{"compound": "Ga1 Sb1 Se3 (001) surface", "space_group": "Pnma, no. 62", "method": "r2SCAN+rVV10", "ionization energy [eV]": 5.4}
{"compound": "HfZr2Se6", "space_group": "P-3m1", "system": "(0001) surface", "method": "r2SCAN+rVV10", "ionization energy [eV]": 5.9}
{"compound": "B1 P2 Rb3 (111̄) surface", "space_group": "C2/c, no. 15", "method": "DFT (r2SCAN)", "ionization energy [eV]": 2.9}
{"compound": "Ni2 O7 V2 (010) surface", "space_group": "P2₁/c, no. 14", "method": "r2SCAN+U", "ionization energy [eV]": 8.1}
{"compound": "FeN", "space_group": "F-43m", "system": "(110) surface", "method": "DFT (r2SCAN)", "ionization energy [eV]": 4.4}
{"compound": "Cl2 Cu3 O4 Sr2 (001) surface", "space_group": "I4/mmm, no. 139", "method": "DFT (r2SCAN)", "ionization energy [eV]": 5.0}
{"compound": "Al1 Ho3 S6 (110) surface", "space_group": "Cmc2₁, no. 36", "method": "r2SCAN+rVV10", "remark": "4f levels left out", "ionization energy [eV]": 6.0}
{"compound": "K2 O2 Zn1 (010) surface", "space_group": "Ibam, no. 72", "method": "DFT (r2SCAN)", "ionization energy [eV]": 2.7}
{"compound": "Ge1 Mn1 O3 (110) surface", "space_group": "C2/c, no. 15", "method": "r2SCAN+U", "ionization energy [eV]": 5.9}
{"compound": "high-temperature GeSe₂ (001) surface", "method": "r2SCAN+rVV10", "ionization energy [eV]": 6.0}
{"compound": "Ba2HfTiO6", "space_group": "Fm-3m", "system": "(100) surface", "method": "DFT (r2SCAN)", "ionization energy [eV]": 4.0}
{"compound": "Ga2 Sr1 Te4 (011) surface", "space_group": "Cccm, no. 66", "method": "r2SCAN+rVV10", "ionization energy [eV]": 5.7}